Relaxed structures from a DFT study of the ligand transfer F* + AlCl(CH3)2 → Cl* + AlF(CH3)2, which hands Cl to the added Al atom (originally bonded to 5 F; already with 1 Cl in place of as many F) on α-AlF3(01-12) with one added AlF3 unit

They can include metastable forms and reference structures, such as a clean host or a free molecule. Learned potentials proposed many of the starting structures, and made any amorphous part.

A slab (Al50C2Cl2F146H6), relaxed in r2SCAN+rVV10 with the first 56 atoms held:
206
Lattice="13.872 0 0 0.5614 13.8607 0 0 0 27.5" pbc="T T F"
F 6.68 0.451 6
F 13.616 0.451 6.001
F 3.353 3.916 6
F 10.285 3.914 6.001
F 6.958 7.379 6.001
F 13.898 7.383 6
F 3.633 10.847 6
F 10.57 10.849 6
F 1.965 0.369 7.363
F 8.901 0.369 7.363
F 3.991 1.794 7.396
F 10.927 1.794 7.397
F 5.574 3.834 7.363
F 12.509 3.834 7.362
F 0.663 5.26 7.395
F 7.6 5.259 7.396
F 2.246 7.3 7.363
F 9.181 7.299 7.362
F 4.272 8.725 7.396
F 11.207 8.725 7.395
F 5.854 10.765 7.363
F 12.791 10.765 7.363
F 0.944 12.19 7.396
F 7.88 12.19 7.396
Al 0.153 0.141 7.579
Al 7.089 0.141 7.579
Al 3.762 3.606 7.579
Al 10.697 3.606 7.58
Al 0.434 7.072 7.579
Al 7.37 7.071 7.579
Al 4.042 10.536 7.579
Al 10.978 10.537 7.579
Al 3.605 0.18 7.966
Al 10.541 0.18 7.967
Al 0.277 3.646 7.966
Al 7.214 3.645 7.967
Al 3.886 7.111 7.966
Al 10.822 7.111 7.965
Al 0.559 10.576 7.966
Al 7.494 10.576 7.966
F 6.93 1.913 8.076
F 13.866 1.913 8.076
F 2.002 3.298 8.083
F 8.938 3.297 8.086
F 3.603 5.378 8.076
F 10.539 5.378 8.075
F 5.611 6.763 8.085
F 12.546 6.763 8.082
F 7.211 8.843 8.075
F 14.147 8.843 8.077
F 2.283 10.227 8.084
F 9.219 10.228 8.083
F 3.883 12.308 8.076
F 10.819 12.308 8.077
F 5.891 13.693 8.084
F 12.827 13.693 8.084
F 11.038 3.354 9.424
F 0.813 6.847 9.406
F 7.742 6.801 9.42
F 4.418 10.249 9.417
F 11.352 10.271 9.429
F 4.088 3.35 9.457
F 1.084 13.781 9.455
F 8.023 13.753 9.467
F 3.313 0.625 9.604
F 10.255 0.601 9.623
F 6.95 4.045 9.628
F 13.881 4.02 9.609
F 3.557 7.532 9.611
F 10.495 7.543 9.61
F 7.172 10.999 9.612
F 14.119 10.951 9.626
F 4.569 12.384 10.827
F 5.489 0.593 10.919
F 12.412 0.615 10.93
F 4.258 5.469 10.875
F 11.196 5.497 10.89
F 5.717 7.521 10.864
F 12.652 7.595 10.884
F 7.868 8.937 10.876
F 2.408 10.971 10.896
F 9.339 10.99 10.889
F 11.514 12.407 10.887
F 7.648 2 10.984
F 9.07 4.09 10.967
F 0.947 8.937 10.968
F 0.685 2.026 11.085
F 2.117 4.06 11.075
Al 0.529 7.215 11.128
Al 7.465 7.196 11.133
Al 4.159 10.656 11.129
Al 11.097 10.681 11.146
Al 0.286 0.256 11.215
Al 7.233 0.264 11.238
Al 3.9 3.726 11.212
Al 10.806 3.742 11.154
Al 3.764 0.26 11.304
Al 0.366 3.778 11.347
Al 4.002 7.19 11.339
Al 10.939 7.228 11.341
Al 7.623 10.664 11.331
Al 10.696 0.282 11.367
Al 7.355 3.734 11.388
F 13.935 5.545 11.433
Al 0.69 10.666 11.379
F 12.504 3.375 11.508
F 3.504 2.01 11.64
F 10.405 2.044 11.628
F 5.627 3.365 11.563
F 7.074 5.507 11.611
F 2.243 6.864 11.597
F 9.184 6.894 11.61
F 3.765 8.959 11.611
F 10.677 8.99 11.618
F 5.873 10.334 11.615
F 12.804 10.337 11.64
F 7.382 12.405 11.64
F 14.306 12.401 11.58
F 2.586 13.766 11.571
F 9.519 13.771 11.623
F 3.827 4.203 12.94
F 10.679 4.222 12.93
F 14.089 7.492 12.928
F 7.131 7.662 12.875
F 3.873 11.127 12.878
F 10.777 11.156 12.893
F 0.023 0.496 12.965
F 6.976 0.624 13.013
F 4.76 13.739 12.984
F 7.701 3.537 13.12
F 0.37 3.931 13.108
F 4.387 6.925 13.056
F 11.325 6.977 13.062
F 7.987 10.339 13.068
F 1.08 10.421 13.115
F 11.658 13.85 13.079
F 2.19 0.656 14.227
F 4.318 2.059 14.293
F 11.253 2.177 14.328
F 9.275 7.614 14.341
F 9.104 0.615 14.414
F 2.329 7.497 14.362
F 4.507 9.043 14.368
F 11.458 9.108 14.421
F 8.109 12.44 14.448
F 2.213 3.436 14.481
F 7.864 5.612 14.485
Al 7.541 7.323 14.517
Al 4.225 10.772 14.529
Al 11.203 10.85 14.54
F 12.947 11.049 14.457
Al 10.915 3.879 14.616
F 5.711 4.109 14.644
Al 0.6 7.321 14.606
F 5.986 10.982 14.574
F 1.302 12.505 14.586
Al 0.447 0.397 14.72
Al 3.907 0.352 14.703
F 13.918 2.131 14.673
Al 3.971 3.794 14.697
Al 7.371 0.362 14.78
Al 7.782 10.728 14.845
Al 10.863 0.431 14.9
Al 0.523 3.802 14.898
Al 4.098 7.278 14.875
Al 11.014 7.365 14.879
Al 7.478 3.851 14.99
F 0.856 5.592 15.021
Al 0.83 10.79 14.975
F 5.611 0.035 15.092
F 12.627 0.054 15.128
F 7.142 2.09 15.097
F 9.297 3.516 15.115
F 12.615 4.129 15.139
F 3.727 5.516 15.107
F 10.688 5.575 15.075
F 5.91 7.011 15.094
F 12.806 7.054 15.114
F 0.509 8.971 15.15
F 9.559 10.483 15.116
F 4.091 12.456 15.091
F 7.436 8.97 15.164
F 2.634 10.438 15.157
F 11.066 12.473 15.183
F 1.069 0.822 16.399
F 3.49 0.846 16.366
F 3.581 3.264 16.408
F 3.792 7.758 16.442
F 10.652 0.975 16.461
F 10.675 7.771 16.46
F 1.036 3.37 16.575
F 7.349 4.269 16.596
F 7.539 11.041 16.561
F 0.513 11.093 16.578
Cl 7.81 0.062 17.037
Al 2.296 2.071 17.001
H 4.978 12.519 17.458
Al 7.449 12.091 18.054
C 5.554 12.347 18.37
H 9.736 11.221 18.79
H 5.116 11.477 18.869
H 5.361 13.207 19.017
Cl 2.361 2.003 19.067
C 8.788 11.443 19.288
H 8.467 10.53 19.797
H 9.007 12.18 20.065

A slab (Al50C2Cl2F146H6), relaxed in r2SCAN+rVV10 with the first 56 atoms held:
206
Lattice="13.872 0 0 0.5614 13.8607 0 0 0 27.5" pbc="T T F"
F 6.68 0.451 6
F 13.616 0.451 6.001
F 3.353 3.916 6
F 10.285 3.914 6.001
F 6.958 7.379 6.001
F 13.898 7.383 6
F 3.633 10.847 6
F 10.57 10.849 6
F 1.965 0.369 7.363
F 8.901 0.369 7.363
F 3.991 1.794 7.396
F 10.927 1.794 7.397
F 5.574 3.834 7.363
F 12.509 3.834 7.362
F 0.663 5.26 7.395
F 7.6 5.259 7.396
F 2.246 7.3 7.363
F 9.181 7.299 7.362
F 4.272 8.725 7.396
F 11.207 8.725 7.395
F 5.854 10.765 7.363
F 12.791 10.765 7.363
F 0.944 12.19 7.396
F 7.88 12.19 7.396
Al 0.153 0.141 7.579
Al 7.089 0.141 7.579
Al 3.762 3.606 7.579
Al 10.697 3.606 7.58
Al 0.434 7.072 7.579
Al 7.37 7.071 7.579
Al 4.042 10.536 7.579
Al 10.978 10.537 7.579
Al 3.605 0.18 7.966
Al 10.541 0.18 7.967
Al 0.277 3.646 7.966
Al 7.214 3.645 7.967
Al 3.886 7.111 7.966
Al 10.822 7.111 7.965
Al 0.559 10.576 7.966
Al 7.494 10.576 7.966
F 6.93 1.913 8.076
F 13.866 1.913 8.076
F 2.002 3.298 8.083
F 8.938 3.297 8.086
F 3.603 5.378 8.076
F 10.539 5.378 8.075
F 5.611 6.763 8.085
F 12.546 6.763 8.082
F 7.211 8.843 8.075
F 14.147 8.843 8.077
F 2.283 10.227 8.084
F 9.219 10.228 8.083
F 3.883 12.308 8.076
F 10.819 12.308 8.077
F 5.891 13.693 8.084
F 12.827 13.693 8.084
F 11.038 3.354 9.425
F 0.813 6.847 9.406
F 7.743 6.8 9.42
F 4.417 10.25 9.418
F 11.353 10.27 9.429
F 4.089 3.35 9.457
F 1.084 13.781 9.455
F 8.022 13.753 9.468
F 3.313 0.625 9.604
F 10.255 0.601 9.624
F 6.95 4.045 9.628
F 13.88 4.021 9.609
F 3.557 7.533 9.611
F 10.496 7.543 9.61
F 7.171 10.999 9.611
F 14.121 10.951 9.626
F 4.569 12.384 10.829
F 5.488 0.593 10.92
F 12.411 0.615 10.931
F 4.259 5.47 10.875
F 11.196 5.496 10.89
F 5.718 7.521 10.864
F 12.653 7.595 10.883
F 7.868 8.936 10.873
F 2.409 10.972 10.9
F 9.339 10.989 10.887
F 11.515 12.407 10.886
F 7.647 1.999 10.984
F 9.07 4.09 10.968
F 0.948 8.937 10.968
F 0.684 2.026 11.085
F 2.116 4.06 11.072
Al 0.529 7.216 11.128
Al 7.465 7.195 11.133
Al 4.159 10.656 11.132
Al 11.097 10.681 11.145
Al 0.285 0.256 11.215
Al 7.233 0.263 11.24
Al 3.899 3.726 11.211
Al 10.805 3.742 11.155
Al 3.763 0.26 11.305
Al 0.365 3.778 11.345
Al 4.002 7.19 11.34
Al 10.94 7.228 11.341
Al 7.623 10.663 11.328
Al 10.696 0.282 11.368
Al 7.354 3.734 11.389
F 13.936 5.546 11.432
Al 0.691 10.667 11.38
F 12.503 3.376 11.509
F 3.503 2.01 11.639
F 10.405 2.044 11.629
F 5.626 3.366 11.565
F 7.075 5.506 11.612
F 2.244 6.864 11.597
F 9.184 6.894 11.61
F 3.765 8.959 11.612
F 10.677 8.99 11.618
F 5.874 10.333 11.615
F 12.805 10.336 11.639
F 7.382 12.404 11.64
F 14.305 12.401 11.579
F 2.585 13.766 11.571
F 9.519 13.771 11.623
F 3.822 4.203 12.939
F 10.678 4.222 12.931
F 14.091 7.494 12.927
F 7.134 7.661 12.874
F 3.878 11.127 12.884
F 10.778 11.158 12.89
F 0.022 0.496 12.965
F 6.976 0.622 13.015
F 4.758 13.737 12.985
F 7.702 3.535 13.121
F 0.372 3.931 13.106
F 4.389 6.927 13.057
F 11.326 6.974 13.061
F 7.987 10.337 13.065
F 1.083 10.424 13.115
F 11.655 13.851 13.081
F 2.188 0.655 14.226
F 4.316 2.059 14.292
F 11.248 2.177 14.335
F 9.277 7.611 14.344
F 9.101 0.611 14.422
F 2.331 7.5 14.365
F 4.508 9.046 14.373
F 11.466 9.107 14.411
F 8.108 12.438 14.449
F 2.211 3.433 14.482
F 7.865 5.609 14.485
Al 7.542 7.32 14.516
Al 4.228 10.776 14.536
Al 11.208 10.848 14.535
F 12.95 11.052 14.452
Al 10.912 3.88 14.618
F 5.71 4.108 14.636
Al 0.602 7.323 14.605
F 5.99 10.982 14.584
F 1.301 12.507 14.591
Al 0.445 0.398 14.721
Al 3.904 0.352 14.703
F 13.916 2.133 14.672
Al 3.97 3.794 14.695
Al 7.367 0.358 14.784
Al 7.787 10.724 14.841
Al 10.86 0.429 14.903
Al 0.521 3.804 14.895
Al 4.101 7.279 14.876
Al 11.018 7.366 14.878
Al 7.475 3.849 14.989
F 0.859 5.593 15.016
Al 0.83 10.791 14.976
F 5.608 0.036 15.092
F 12.625 0.055 15.129
F 7.141 2.087 15.1
F 9.294 3.518 15.118
F 12.614 4.132 15.136
F 3.728 5.517 15.105
F 10.687 5.577 15.08
F 5.911 7.009 15.093
F 12.809 7.052 15.113
F 0.509 8.973 15.147
F 9.564 10.476 15.104
F 4.095 12.458 15.101
F 7.437 8.967 15.16
F 2.635 10.44 15.16
F 11.066 12.469 15.183
F 1.066 0.829 16.399
F 3.484 0.856 16.362
F 3.579 3.272 16.408
F 3.798 7.756 16.445
F 10.648 0.966 16.467
F 10.687 7.784 16.458
F 1.031 3.377 16.574
F 7.338 4.266 16.594
F 7.568 11.027 16.559
F 0.504 11.092 16.577
Cl 7.787 0.05 17.047
Al 2.291 2.081 16.999
H 5.053 13.103 17.804
H 4.966 11.347 17.953
Al 7.414 12.069 18.048
C 5.496 12.241 18.303
H 9.704 11.278 18.861
Cl 2.361 2.005 19.065
C 8.73 11.456 19.323
H 5.247 12.337 19.364
H 8.425 10.526 19.812
H 8.887 12.193 20.115

A slab (Al50C2Cl2F146H6), relaxed in r2SCAN+rVV10 with the first 56 atoms held:
206
Lattice="13.872 0 0 0.5614 13.8607 0 0 0 27.5" pbc="T T F"
F 6.68 0.451 6
F 13.616 0.451 6.001
F 3.353 3.916 6
F 10.285 3.914 6.001
F 6.958 7.379 6.001
F 13.898 7.383 6
F 3.633 10.847 6
F 10.57 10.849 6
F 1.965 0.369 7.363
F 8.901 0.369 7.363
F 3.991 1.794 7.396
F 10.927 1.794 7.397
F 5.574 3.834 7.363
F 12.509 3.834 7.362
F 0.663 5.26 7.395
F 7.6 5.259 7.396
F 2.246 7.3 7.363
F 9.181 7.299 7.362
F 4.272 8.725 7.396
F 11.207 8.725 7.395
F 5.854 10.765 7.363
F 12.791 10.765 7.363
F 0.944 12.19 7.396
F 7.88 12.19 7.396
Al 0.153 0.141 7.579
Al 7.089 0.141 7.579
Al 3.762 3.606 7.579
Al 10.697 3.606 7.58
Al 0.434 7.072 7.579
Al 7.37 7.071 7.579
Al 4.042 10.536 7.579
Al 10.978 10.537 7.579
Al 3.605 0.18 7.966
Al 10.541 0.18 7.967
Al 0.277 3.646 7.966
Al 7.214 3.645 7.967
Al 3.886 7.111 7.966
Al 10.822 7.111 7.965
Al 0.559 10.576 7.966
Al 7.494 10.576 7.966
F 6.93 1.913 8.076
F 13.866 1.913 8.076
F 2.002 3.298 8.083
F 8.938 3.297 8.086
F 3.603 5.378 8.076
F 10.539 5.378 8.075
F 5.611 6.763 8.085
F 12.546 6.763 8.082
F 7.211 8.843 8.075
F 14.147 8.843 8.077
F 2.283 10.227 8.084
F 9.219 10.228 8.083
F 3.883 12.308 8.076
F 10.819 12.308 8.077
F 5.891 13.693 8.084
F 12.827 13.693 8.084
F 4.092 3.34 9.449
F 11.036 3.354 9.429
F 0.812 6.848 9.405
F 7.745 6.803 9.428
F 11.337 10.278 9.426
F 8.044 13.733 9.424
F 4.383 10.268 9.459
F 1.077 13.791 9.463
F 3.284 0.606 9.602
F 10.25 0.607 9.624
F 13.879 4.005 9.613
F 6.953 4.061 9.626
F 3.563 7.523 9.613
F 10.499 7.543 9.611
F 7.21 10.99 9.623
F 14.148 10.963 9.619
F 5.473 0.584 10.834
F 12.403 0.625 10.944
F 7.649 2.005 10.912
F 4.263 5.453 10.867
F 11.2 5.495 10.89
F 5.728 7.509 10.869
F 12.654 7.595 10.889
F 7.9 8.935 10.905
F 9.352 11.017 10.934
F 4.558 12.373 10.869
F 11.501 12.42 10.895
F 9.072 4.091 10.985
F 0.957 8.937 10.973
F 2.404 10.966 11.026
Al 7.216 0.268 11.143
F 0.675 2.021 11.13
F 2.116 4.051 11.066
Al 0.535 7.215 11.127
Al 7.472 7.197 11.147
Al 11.093 10.681 11.148
Al 0.276 0.252 11.226
Al 3.902 3.715 11.2
Al 10.808 3.748 11.158
Al 4.175 10.64 11.223
Al 3.755 0.246 11.298
Al 4.011 7.176 11.342
Al 10.939 7.23 11.341
Al 10.684 0.292 11.367
Al 7.355 3.731 11.385
Al 0.367 3.78 11.35
F 13.933 5.546 11.426
Al 0.67 10.666 11.361
Al 7.637 10.665 11.373
F 12.503 3.377 11.519
F 3.504 2 11.621
F 10.398 2.053 11.635
F 5.632 3.346 11.554
F 7.082 5.496 11.629
F 2.245 6.847 11.59
F 9.191 6.879 11.613
F 3.769 8.929 11.631
F 10.667 8.989 11.621
F 5.907 10.304 11.603
F 12.792 10.311 11.565
F 7.378 12.431 11.625
F 14.274 12.4 11.561
F 2.573 13.765 11.589
F 9.493 13.801 11.621
F 6.885 0.725 12.89
F 3.828 4.167 12.928
F 10.686 4.218 12.947
F 14.095 7.498 12.928
F 7.145 7.647 12.891
F 10.908 11.16 12.921
F 13.868 0.437 12.992
F 4.406 6.879 13.048
F 3.998 11.051 12.972
F 4.788 13.779 12.975
F 11.07 0.026 13.089
F 7.692 3.477 13.13
F 0.375 3.95 13.111
F 11.319 6.954 13.058
F 0.828 10.443 13.135
F 8.033 10.399 13.101
F 2.158 0.639 14.236
F 4.312 2.031 14.299
F 2.336 7.486 14.318
F 11.496 9.098 14.343
F 9.048 0.652 14.392
F 11.227 2.181 14.405
F 9.284 7.593 14.385
F 4.568 8.968 14.403
Al 7.308 0.402 14.537
F 2.21 3.398 14.473
F 7.856 5.596 14.491
Al 7.536 7.329 14.545
F 6.04 11.027 14.481
F 8.163 12.534 14.457
Al 10.912 3.899 14.635
F 5.72 4.041 14.637
Al 0.624 7.293 14.599
Al 11.193 10.822 14.591
Al 3.893 0.328 14.704
Al 0.422 0.402 14.741
F 13.903 2.131 14.656
Al 3.968 3.767 14.683
Al 4.31 10.712 14.747
F 1.202 12.48 14.722
F 2.57 10.337 14.831
Al 10.817 0.432 14.907
Al 0.528 3.798 14.894
Al 4.114 7.251 14.865
Al 11.035 7.373 14.866
Al 0.861 10.72 14.947
F 12.939 10.994 14.936
Al 7.477 3.841 15.003
F 0.886 5.576 15.034
Al 7.768 10.774 14.953
F 4.045 12.494 15.016
F 5.652 0.061 15.115
F 9.289 3.53 15.126
F 12.62 4.136 15.136
F 3.732 5.477 15.062
F 10.692 5.586 15.113
F 5.918 6.962 15.125
F 12.825 7.021 15.079
F 9.578 10.455 15.122
F 11.03 12.487 15.131
F 12.585 0.095 15.179
F 7.183 2.02 15.198
F 0.509 8.932 15.213
F 7.431 8.968 15.171
F 1.047 0.829 16.416
F 3.476 0.833 16.373
F 3.583 3.255 16.401
F 3.701 7.597 16.442
F 10.786 7.846 16.445
F 10.483 0.88 16.478
F 7.57 11.194 16.549
F 1.031 3.365 16.567
F 7.324 4.233 16.611
F 1.062 10.919 16.697
Al 2.299 2.078 17.003
Cl 4.386 10.519 17.039
H 1.716 8.107 17.842
Al 2.271 10.596 18.069
C 1.822 8.813 18.669
H 3.077 12.937 18.745
H 1.343 12.788 19.004
Cl 2.352 2.076 19.07
C 2.294 12.251 19.074
H 0.89 8.813 19.242
H 2.601 8.4 19.314
H 2.47 12.064 20.137

A slab (Al49Cl2F145), relaxed in r2SCAN+rVV10 with the first 56 atoms held:
196
Lattice="13.872 0 0 0.5614 13.8607 0 0 0 27.5" pbc="T T F"
F 6.68 0.451 6
F 13.616 0.451 6.001
F 3.353 3.916 6
F 10.285 3.914 6.001
F 6.958 7.379 6.001
F 13.898 7.383 6
F 3.633 10.847 6
F 10.57 10.849 6
F 1.965 0.369 7.363
F 8.901 0.369 7.363
F 3.991 1.794 7.396
F 10.927 1.794 7.397
F 5.574 3.834 7.363
F 12.509 3.834 7.362
F 0.663 5.26 7.395
F 7.6 5.259 7.396
F 2.246 7.3 7.363
F 9.181 7.299 7.362
F 4.272 8.725 7.396
F 11.207 8.725 7.395
F 5.854 10.765 7.363
F 12.791 10.765 7.363
F 0.944 12.19 7.396
F 7.88 12.19 7.396
Al 0.153 0.141 7.579
Al 7.089 0.141 7.579
Al 3.762 3.606 7.579
Al 10.697 3.606 7.58
Al 0.434 7.072 7.579
Al 7.37 7.071 7.579
Al 4.042 10.536 7.579
Al 10.978 10.537 7.579
Al 3.605 0.18 7.966
Al 10.541 0.18 7.967
Al 0.277 3.646 7.966
Al 7.214 3.645 7.967
Al 3.886 7.111 7.966
Al 10.822 7.111 7.965
Al 0.559 10.576 7.966
Al 7.494 10.576 7.966
F 6.93 1.913 8.076
F 13.866 1.913 8.076
F 2.002 3.298 8.083
F 8.938 3.297 8.086
F 3.603 5.378 8.076
F 10.539 5.378 8.075
F 5.611 6.763 8.085
F 12.546 6.763 8.082
F 7.211 8.843 8.075
F 14.147 8.843 8.077
F 2.283 10.227 8.084
F 9.219 10.228 8.083
F 3.883 12.308 8.076
F 10.819 12.308 8.077
F 5.891 13.693 8.084
F 12.827 13.693 8.084
F 11.037 3.351 9.423
F 0.808 6.827 9.412
F 7.744 6.805 9.426
F 4.417 10.257 9.421
F 11.35 10.271 9.426
F 8.038 13.734 9.422
F 4.096 3.346 9.452
F 1.08 13.77 9.462
F 3.293 0.616 9.606
F 10.249 0.606 9.621
F 13.896 4.039 9.612
F 6.957 4.065 9.624
F 3.563 7.535 9.611
F 10.502 7.534 9.613
F 7.179 10.993 9.618
F 14.121 10.966 9.623
F 4.565 12.391 10.843
F 5.474 0.591 10.855
F 12.408 0.603 10.943
F 7.654 2.008 10.905
F 4.27 5.471 10.868
F 11.205 5.487 10.895
F 5.727 7.522 10.867
F 12.659 7.567 10.889
F 0.942 8.928 10.937
F 7.871 8.942 10.9
F 2.404 10.97 10.893
F 9.337 10.996 10.888
F 11.497 12.409 10.882
F 0.694 2.014 11.04
F 9.082 4.091 10.983
Al 7.221 0.274 11.141
F 2.13 4.051 11.08
Al 0.537 7.204 11.135
Al 7.472 7.198 11.145
Al 4.156 10.66 11.138
Al 11.092 10.675 11.145
Al 0.286 0.253 11.224
Al 3.914 3.728 11.203
Al 10.819 3.738 11.156
Al 3.759 0.261 11.313
Al 4.012 7.195 11.34
Al 10.944 7.22 11.347
Al 10.685 0.28 11.358
Al 7.366 3.735 11.382
Al 0.381 3.758 11.351
Al 0.689 10.657 11.373
Al 7.624 10.673 11.357
F 12.516 3.361 11.491
F 13.967 5.525 11.495
F 3.516 2.011 11.64
F 10.405 2.042 11.628
F 5.643 3.352 11.554
F 7.084 5.499 11.626
F 2.255 6.863 11.596
F 9.191 6.885 11.611
F 3.768 8.963 11.612
F 10.683 8.981 11.613
F 5.871 10.348 11.62
F 12.803 10.337 11.623
F 7.378 12.437 11.618
F 14.314 12.399 11.611
F 2.586 13.771 11.599
F 9.491 13.797 11.61
F 6.894 0.733 12.888
F 3.856 4.206 12.926
F 10.719 4.196 12.941
F 14.101 7.515 12.924
F 7.15 7.65 12.885
F 3.847 11.141 12.883
F 10.786 11.142 12.885
F 0.039 0.562 12.974
F 4.762 13.763 13.012
F 7.717 3.481 13.121
F 0.386 3.796 13.122
F 4.41 6.943 13.051
F 11.324 6.959 13.066
F 1.066 10.357 13.098
F 8.001 10.402 13.084
F 11.611 13.852 13.07
F 2.186 0.634 14.347
F 4.345 2.056 14.287
F 2.344 7.496 14.341
F 9.06 0.633 14.4
F 11.266 2.15 14.376
F 9.288 7.588 14.388
F 4.518 9.058 14.394
F 11.452 9.082 14.413
F 5.986 11.024 14.442
F 1.268 12.459 14.45
F 8.143 12.534 14.428
Al 7.324 0.41 14.532
F 2.266 3.422 14.486
F 7.864 5.605 14.492
Al 7.548 7.336 14.539
Al 4.247 10.795 14.531
Al 11.184 10.822 14.538
F 12.932 11.013 14.459
Al 10.956 3.863 14.63
F 5.762 4.075 14.613
Al 0.622 7.31 14.597
Al 0.42 0.326 14.733
Al 4.017 3.809 14.675
Al 3.923 0.366 14.756
F 0.11 2.075 14.832
Al 10.833 0.397 14.894
Al 0.581 3.765 14.925
Al 4.114 7.296 14.876
Al 11.035 7.349 14.894
Al 0.83 10.764 14.946
Al 7.757 10.781 14.925
Al 7.513 3.845 14.996
F 0.884 5.567 14.969
F 12.578 0.005 15.072
F 5.677 0.076 15.124
F 9.321 3.512 15.106
F 12.662 4.093 15.149
F 3.767 5.526 15.067
F 10.729 5.551 15.092
F 5.917 7.011 15.106
F 12.833 7.032 15.1
F 7.428 8.984 15.147
F 2.644 10.463 15.138
F 9.553 10.48 15.106
F 4.139 12.477 15.147
F 11.035 12.459 15.149
F 7.202 2.029 15.185
F 0.529 8.954 15.169
F 3.595 0.949 16.413
F 3.717 3.358 16.403
F 3.763 7.738 16.442
F 10.53 0.885 16.458
F 10.743 7.747 16.482
F 0.534 11.139 16.536
F 7.465 11.209 16.505
F 1.172 3.421 16.613
F 7.363 4.23 16.604
Cl 0.922 0.479 16.991
Al 2.492 2.222 17.157
Cl 2.781 2.413 19.195
